Computed values

ordered Sc0.5Al0.5N, (001)-oriented slab, film thickness ~8 Å, {100}-oriented with respect to the parent cubic axes, In in place of the outermost Sc
functional: HLE17
ionization potential: 4.2 eV

Au1 Ni4 S8 (space group F-43m), In_{Au}, 1 out of 4
functional: HSE
density of states within about 0.4 eV of the Fermi level: 0.408 states/eV per atom

Hf2 Nb1 S8 Zr1 (space group P3m1), P_{S} (site 1 of 8), 1 out of 24
functional: r2SCAN+D3(BJ)
lattice constant a: 3.581 Å
lattice constant c: 23.20 Å
mean distance from the doped site to its 3 nearest neighbours: 2.562 Å
change in volume per atom: -0.960 %

Cd4HgS4Se (space group P1), As substituting for S (site 4 of 4), 1 in 12
functional: optPBE-vdW
theoretical widest gap near the Fermi level: 0.333 eV
theoretical gap between filled and empty levels: 0.000 eV

potassium hexafluoroosmate(V) (space group R-3), (11-20) facet, t_film = 7.5 Å
functional: vdW-DF-C09
largest spin moment on one atom: 1.960 μB

ordered InTe0.5Se0.5, Te_{Se}^{×} in a sheet, cell size N_atoms = 36
functional: r²SCAN
height between the outermost atoms: 5.701 Å
mean outward shift of the defect site's first shell of neighbours: 0.053 Å
largest shift of a host atom: 0.072 Å

Co1 Mn1 Ni1 Se3 (space group P21/m), 2D sheet, 1L
functional: r²SCAN
remark: doubtful
density of states within about 0.2 eV of the Fermi level: 0.459 states/eV per atom
spin polarisation near the Fermi level: 52.60 %
largest spin moment on one atom: 3.798 μB

CsCl-type OsAl(110) slab, t_film = 6.4 Å
functional: EV93
work function: 4.4 eV

Cr1 Fe1 La1 P2 (space group I-4m2)
functional: r2SCAN+rVV10
density of states within about 0.4 eV of the Fermi level: 0.440 states/eV per atom
spin polarisation near the Fermi level: -7.31 %
largest spin moment on one atom: 1.965 μB

Nb8 Ru1 (space group I4/mmm)
functional: GGA-PBEsol
density of states within about 0.4 eV of the Fermi level: 0.962 states/eV per atom

Ga2 Se1 Te2(010) slab (space group Cc), t_film = 14.0 Å
functional: r²SCAN
surface energy: 0.5 J/m²

Au1 Pt3 Zn2(110) slab (space group P4/mmm), t_film = 8.0 Å
functional: r²SCAN
density of states within about 0.2 eV of the Fermi level: 0.386 states/eV per atom

Cd2HgS3 (space group P1), Bi substituting for Cd (site 2 of 3), 1 in 12
functional: LDA
remark: doubtful: it includes the strain energy of another functional's geometry
substitution energy: 2.1 eV

Au2 In1 Lu2(100) slab (space group P4/mbm), t_film = 7.7 Å
functional: GGA-PBEsol
remark: doubtful
density of states within about 0.2 eV of the Fermi level: 0.679 states/eV per atom

Ba1 Pt3(10-10) slab (space group R-3m), t_film = 7.9 Å
functional: HSE
remark: doubtful
work function: 3.7 eV

tetragonal zircon BiVO4 (space group I41/amd), (100) surface, 3.7 Å film
functional: SG4
electron affinity: 3.9 eV